DFT results

HSE06 run on CuAlTe2 (I-42d, no. 122), Cr_Cu, site fraction 1/8 finished: theoretical largest Eg near the Fermi energy = 1.709 eV, theoretical energy separation between the highest filled and lowest empty states = 1.709 eV, cell spin magnetic moment = 5 Bohr magnetons, largest on-site spin moment = 4.139 Bohr magnetons; vs observed: undoped CuAlTe2 (I-42d): band gap 2.06 eV (approximate)
DSH run on Zn3Se2Te (P3m1, no. 156) finished: theoretical largest Eg near the Fermi energy = 1.856 eV, theoretical energy separation between the highest filled and lowest empty states = 1.856 eV
r2SCAN run on In6GaAlN8 (Pm, no. 6), neutral V_In (site 4 of 6), 32-atom simulation cell finished: theoretical largest Eg near the Fermi energy = 0.479 eV, theoretical energy separation between the highest filled and lowest empty states = 0.479 eV
HSE06 run on stannite Cu2CoGeS4 (remark: not the ground state) finished: theoretical largest Eg near the Fermi energy = 1.560 eV, theoretical energy separation between the highest filled and lowest empty states = 1.560 eV, largest on-site spin moment = 2.569 Bohr magnetons
evGW0@r2SCAN run on In2Ga4AlAs7 (R3m, no. 160), neutral Al_Ga (site 1 of 4), 56-atom simulation cell finished: theoretical largest Eg near the Fermi energy = 0.978 eV, theoretical energy separation between the highest filled and lowest empty states = 0.978 eV
HSE06 run on MgC2 (P42/mnm, no. 136), Ta_Mg, site fraction 1/16 finished: theoretical largest Eg near the Fermi energy = 2.183 eV, theoretical energy separation between the highest filled and lowest empty states = 1.046 eV, cell spin magnetic moment = 1 Bohr magnetons
PBEsol run on CdZnSiGeAs4 (I-4, no. 82), Ga_Ge, site fraction 1/5 finished: theoretical largest Eg near the Fermi energy = 0.471 eV, theoretical energy separation between the highest filled and lowest empty states = 0.000 eV
r2SCAN+rVV10 run on Sc3In3Ga2N8 (Cm, no. 8), neutral Ga_In (site 3 of 3), 48-atom simulation cell finished: theoretical largest Eg near the Fermi energy = 1.810 eV, theoretical energy separation between the highest filled and lowest empty states = 1.810 eV
HSE06 run on Cd3ZnS2Se2 (Amm2), neutral S vacancy (4-fold site), 32-atom cell finished: theoretical largest Eg near the Fermi energy = 1.210 eV, theoretical energy separation between the highest filled and lowest empty states = 1.210 eV
evGW@r2SCAN run on NaPb2O6I (P21/c), N substituting for O (site 3 of 3), 1 in 24 finished: theoretical largest Eg near the Fermi energy = 2.772 eV, theoretical energy separation between the highest filled and lowest empty states = 2.772 eV
r2SCAN run on AgHgSBr (Pmma), As substituting for S, 1 in 8 finished: theoretical largest Eg near the Fermi energy = 1.238 eV, theoretical energy separation between the highest filled and lowest empty states = 0.000 eV
HISS run on Ba2LuInSe5 (P21, no. 4), neutral In_Lu, 36-atom simulation cell finished: theoretical largest Eg near the Fermi energy = 2.376 eV, theoretical energy separation between the highest filled and lowest empty states = 2.376 eV
HSE06 run on CdZn3Te4 (P1, no. 1), Ga_Cd, site fraction 1/4 finished: theoretical largest Eg near the Fermi energy = 1.598 eV, theoretical energy separation between the highest filled and lowest empty states = 0.000 eV
M06-SX run on LiSc2RuO6 (P21/c, no. 14) (remark: not the ground state) finished: theoretical largest Eg near the Fermi energy = 2.617 eV, theoretical energy separation between the highest filled and lowest empty states = 2.617 eV, largest on-site spin moment = 2.227 Bohr magnetons
mTASK run on In3AlP2As2 (Amm2, no. 38), Hg_In (site 1 of 2), Hg doping level: 8.33% finished: theoretical largest Eg near the Fermi energy = 1.620 eV, theoretical energy separation between the highest filled and lowest empty states = 0.000 eV
DD-r2SCANH run on Cd4Se3Te (P-4m2, no. 115), neutral Te_Se (site 2 of 2), 32-atom simulation cell finished: theoretical largest Eg near the Fermi energy = 1.676 eV, theoretical energy separation between the highest filled and lowest empty states = 1.676 eV
DD-RSH-CAM run on BaCaHf2O6 (Imm2, no. 44) finished: theoretical largest Eg near the Fermi energy = 6.976 eV, theoretical energy separation between the highest filled and lowest empty states = 6.976 eV
DD-RSH-CAM run on K3BiAs6Se12 (P-3) finished: theoretical largest Eg near the Fermi energy = 2.529 eV, theoretical energy separation between the highest filled and lowest empty states = 2.529 eV
r2SCAN run on WAlO4 (C2/m, no. 12), Co_Al, Co doping level: 12.5% (remark: doubtful: the cells may differ in a second way, such as a distortion that only some of them made, so their differences needn't come from the stated change) finished: theoretical largest Eg near the Fermi energy = 1.094 eV, theoretical energy separation between the highest filled and lowest empty states = 1.094 eV
HSE06 run on Ba2NH (R3m, no. 160), P_N, site fraction 1/7 finished: theoretical largest Eg near the Fermi energy = 2.278 eV, theoretical energy separation between the highest filled and lowest empty states = 2.278 eV
TASK run on Cd4Zn3Te7 (Imm2), Hg substituting for Cd (site 4 of 4), 1 in 8 finished: theoretical largest Eg near the Fermi energy = 1.782 eV, theoretical energy separation between the highest filled and lowest empty states = 1.782 eV
RS-DDH run on Mn2VPO7 (Cm, no. 8), neutral Li_i, 33-atom simulation cell finished: theoretical largest Eg near the Fermi energy = 2.438 eV, theoretical energy separation between the highest filled and lowest empty states = 2.438 eV, cell spin magnetic moment = 31 Bohr magnetons, largest on-site spin moment = 4.586 Bohr magnetons
HSE06+D3(BJ) run on Ge3AsP2 (C2/m), Al substituting for Ge (next to 1 Ge and 3 P), 1 in 18 finished: theoretical largest Eg near the Fermi energy = 0.886 eV, theoretical energy separation between the highest filled and lowest empty states = 0.000 eV
HSE06 run on CsCdTlCl6 (P312, no. 149), neutral Kr_i, 27-atom simulation cell finished: theoretical largest Eg near the Fermi energy = 3.802 eV, theoretical energy separation between the highest filled and lowest empty states = 3.802 eV